First-principles data

When hydrogen in an interstitial position in tetragonal ordered Hf0.875Zr0.125O2 (#119) is calculated with derived from HSE06, and from the study of a defect (r²SCAN, against HSE06's band edges), the formation energy of H⁺ with the Fermi level at the H donor level is 2.19 eV.

We ran derived from HSE06, and from a hydrogen-like model (on r²SCAN's band mass), and from the study of a defect (r²SCAN, against HSE06's band edges) on hydrogen in an interstitial position in orthorhombic ordered Sn0.5Ge0.5O2 (#65) and found that its formation energy of H⁺ with the Fermi level at the H donor level is 1.13 eV.

When hydrogen in an interstitial position in orthorhombic cesium sodium titanium oxide CsNaTiO3 (#63) is calculated with derived from HSE06, and from the study of a defect (r²SCAN, against HSE06's band edges), the formation energy of H⁺ with the Fermi level at the H donor level is 2.40 eV.

When interstitial H in zircon-type ScPO4 (I41/amd) is calculated with derived from HSE06, and from the study of a defect (r²SCAN, against HSE06's band edges), the formation energy of H⁺ with the Fermi level at the H donor level is 3.11 eV.

When hydrogen in an interstitial position in orthorhombic gallium tin oxide Ga2SnO4 (#40) is calculated with derived from HSE06, and from the study of a defect (r²SCAN, against HSE06's band edges), the formation energy of H⁺ with the Fermi level at the H donor level is 1.58 eV.

When hydrogen in an interstitial position in γ-tellurium dioxide is calculated with derived from HSE06, and from the study of a defect (r²SCAN, against HSE06's band edges), the formation energy of H⁺ with the Fermi level at the H donor level is 1.53 eV.